DFT results

BLYP predicts that a (110)-oriented surface of CoMn4Ti5 (P4/mmm, No. 123) (8.3-Å-thick slab) (remark: doubtful) has a magnetization M of 0.5 μB/atom. r2SCAN gives a hafnium atom occupying a scandium lattice site in In5PdSc (P4/mmm, No. 123) (1/4 substitution) an average DOS within approximately ±0.4 eV of the Fermi level of 0.381 states/eV per atom. PET-OMat-S (machine-learned potential) gives a (10-10)-oriented surface of Al3FeLa3Si2 (P-62m, No. 189) (6.1-Å-thick slab) a specific surface energy of 1.0 J/m². PET-MAD-S 1.6 (machine-learned potential) gives a (100)-oriented surface of Ga2BaGe2 (Cmcm, No. 63) (8.8-Å-thick slab) a specific surface energy of 0.8 J/m². HSE06 gives a (100)-oriented surface of Mo4W5 (C2/m, No. 12) (14.1-Å-thick slab) a work function Φ of 3.9 eV. HSE06 predicts that a (0001)-oriented surface of Sn2In6Mg (P-3m1, No. 164) (9.9-Å-thick slab) (remark: doubtful) has an average DOS within approximately ±0.2 eV of the Fermi level of 0.543 states/eV per atom. HSE06 predicts that a (0001)-oriented surface of Cu2Ni2Co (P-3m1, No. 164) (10.2-Å-thick slab) has a calculated band gap E_g of 0.0 eV. r2SCAN gives a silver atom occupying a calcium lattice site in ordered Sr0.75Ca0.25F2 (I4/mmm, No. 139) (1/4 substitution) a cell parameter a of 5.704 angstrom, a cell parameter along the c axis of 11.41 angstrom, a mean dopant-site bond length (CN = 8) of 2.412 angstrom and a change in cell volume per atom of -0.040 %. OFR2 gives TiScSr2O6 (Fm-3m, No. 225) a heat of formation of -3.1 eV atom⁻¹. r2SCAN predicts that a bismuth atom occupying a selenium lattice site in Ga2ZnSe4 (P-42m, No. 111) (1/16 substitution) has a calculated largest energy gap near the Fermi level of 0.466 eV and a calculated gap between the highest occupied and lowest unoccupied levels of 0.466 eV. When undoped Ga2ZnSe4 (phase not stated) is measured, the band gap is 2.2 eV (298 K, approximate). r2SCAN+SOC predicts that a phosphorus atom occupying a selenium lattice site (site 1 of 3) in ordered Sc2S0.5Se2.5 (C2/m, No. 12) (1/15 substitution) (remark: doubtful: it includes the strain energy of another functional's geometry) has an energy of substitution of 2.0 eV. r2SCAN gives a neutral silicon vacancy in Ti3Si (Pm-3n, No. 223) (32-atom simulation cell) an average outward breathing displacement of the defect's nearest neighbours of 0.047 angstrom and a largest displacement of a host atom of 0.061 angstrom.